DFT results

KLaZr2O6 in I-42m, -3.6% biaxial strain in the (001) plane, other dimensions held by DFT (PBEsol) => hole mass (harmonic mean over directions) 1.195 m_e, energy relative to the unstrained cell 45.11 meV/atom, mean in-plane stress, positive in tension -15.48 GPa
Pb3ZrTi2O9 in Pmm2 by DFT-LDA (remark: doubtful) => hole mass (harmonic mean over directions) 0.481 m_e
YScGaN3 in P3m1 by r2SCAN meta-GGA => hole mass (harmonic mean over directions) 0.671 m_e, shear modulus (Hill average) 78.85 GPa, Young's modulus (Hill average) 208.7 GPa, elastic constant C11 350.6 GPa, elastic constant C12 143.9 GPa
ordered W0.75Mo0.25S0.5Se1.5 in Pm, +4.5% uniaxial strain along [010] by PBEsol+SOC => hole mass (harmonic mean over directions) 0.709 m_e
ordered W0.5Mo0.5S1.5Se0.5 in Cm by PBE+D3(BJ) => hole mass (harmonic mean over directions) 0.745 m_e
CdSc2O4 in Fd-3m by RPBE (remark: doubtful) => hole mass (harmonic mean over directions) 0.926 m_e
NaCuH2Te2 in Pccm by WC => hole mass (harmonic mean over directions) 0.674 m_e
ordered ZnS0.2Se0.4Te0.4 in Imm2 by r2SCAN meta-GGA => hole mass (harmonic mean over directions) 0.277 m_e
TiO2 (titanium dioxide) in P3121 by r2SCAN meta-GGA (remark: doubtful) => hole mass (harmonic mean over directions) 1.709 m_e [measured: TiO2 (anatase, I41/amd): hole mass = 0.8 m_e (298 K)]
ordered In0.5Ga1.5O3 in Cm, at 9 GPa by DFT (PBEsol) (remark: doubtful) => hole mass (harmonic mean over directions) 0.869 m_e
ordered ZnS0.75Te0.25 in Cm by DFT-LDA (remark: doubtful) => hole mass (harmonic mean over directions) 0.325 m_e
Li2GeS3 (lithium metathiogermanate) in Cc, +3.38% shear strain between [001] and [010] by SCAN (remark: doubtful) => hole mass (harmonic mean over directions) 0.846 m_e